Q: What does DFT (PBEsol) give for a Ta_Mo center in powellite (CaMoO4) (1-in-8 replacement)?
A: The energy of substitution is 0.0 eV.

Task: estimate the r2SCAN meta-GGA result for a W_Sc center (9-fold site) in Sc6Ru5Sn in C2/m (1-in-12 replacement).
Answer: energy of substitution 1.4 eV